Q: What does PBEsol + spin-orbit coupling + Landauer transport give for zinc at a Σ7 (321)[$\bar{1}$11] symmetrical tilt grain boundary in face-centered cubic iridium (on Ir sites, solute coverage 3.62 atoms/nm²) (remark: the same calculation in r2SCAN missed its lab check on pure metals' clean boundaries; may not be converged)?
A: The segregation-induced change in GB specific resistance is 0.061 fΩ m², the AR is 0.804 fΩ m², the mean reflection coefficient for electrons is 60.6 % and the Landauer conductance per unit cross-sectional area is 0.7531 ×10¹⁵ S/m².